DFT results

crystal  space group  case  method  remark  result
GeMnSc  P4/nmm, No. 129  -  PBEsol  -  average DOS within approximately ±0.2 eV of the Fermi level 0.673 states/eV per atom; degree of spin polarisation around EF -17.98 %; largest on-site spin moment 2.129 μB
AgW₃(010) slab  Immm, No. 71  4.4 Å film  PBEsol  doubtful  average DOS within approximately ±0.2 eV of the Fermi level 0.847 states/eV per atom
ordered Ba₀.₅Ca₀.₅Au(110) slab  P4/mmm, No. 123  8.0 Å film  r²SCAN  -  average DOS within approximately ±0.2 eV of the Fermi level 0.693 states/eV per atom
BaLaNiO₆Ru(100) slab  I-4, No. 82  5.5 Å film  PBEsol  -  average DOS within approximately ±0.2 eV of the Fermi level 0.313 states/eV per atom; degree of spin polarisation around EF 49.24 %; largest on-site spin moment 1.065 μB
CrRh8  -  (100) film, about 8 Å thick ({110} on the underlying cubic axes)  PBEsol  -  average DOS within approximately ±0.2 eV of the Fermi level 1.217 states/eV per atom
Cu₂PdY₄Zn  -  slab model of the (11-20) surface, about 7 Å thick ({110} on the underlying cubic axes), with Au for the outermost Cu  LDA  -  average DOS within approximately ±0.2 eV of the Fermi level 0.847 states/eV per atom
GaMg₄Zn  -  slab model of the (110) surface, about 12 Å thick, with Si for the outermost Ga  r2SCAN-L  doubtful  average DOS within approximately ±0.2 eV of the Fermi level 0.347 states/eV per atom
AuPd₅(100) slab  C2/m, No. 12  11.3 Å film  AM05  -  average DOS within approximately ±0.2 eV of the Fermi level 1.988 states/eV per atom
SmTe₂Tl(11-20) slab  R-3m, No. 166  4.5 Å film  PBEsol  -  average DOS within approximately ±0.2 eV of the Fermi level 2.624 states/eV per atom; degree of spin polarisation around EF 76.60 %; largest on-site spin moment 5.348 μB
Cu3In  I4/mmm  (100) surface, 7.6 Å film  HSE06  doubtful  average DOS within approximately ±0.2 eV of the Fermi level 0.260 states/eV per atom
SrCa2Au  P4mm  (110) surface, 8.0 Å film  HSE12s+SOC  -  average DOS within approximately ±0.2 eV of the Fermi level 0.742 states/eV per atom
Te₂Ti  R-3m, No. 166  atomically thin sheet, 2 layers  r2SCAN+D3(BJ)  -  average DOS within approximately ±0.2 eV of the Fermi level 0.406 states/eV per atom
CoNi₂Pt₃(100) slab  C2/m, No. 12  12.9 Å film  PBEsol  -  average DOS within approximately ±0.2 eV of the Fermi level 1.366 states/eV per atom; degree of spin polarisation around EF -60.95 %; largest on-site spin moment 1.968 μB
PtSe₄  P2₁/c, No. 14  atomically thin sheet, 2 layers  TM  -  average DOS within approximately ±0.2 eV of the Fermi level 0.331 states/eV per atom
AlPdTi(10-10) slab  P6₃/mmc, No. 194  11.5 Å film  PBEsol  -  average DOS within approximately ±0.2 eV of the Fermi level 0.929 states/eV per atom
AlCo₂Fe₂  R-3m, No. 166  -  LDA  -  average DOS within approximately ±0.2 eV of the Fermi level 0.626 states/eV per atom; degree of spin polarisation around EF -22.11 %; largest on-site spin moment 2.256 μB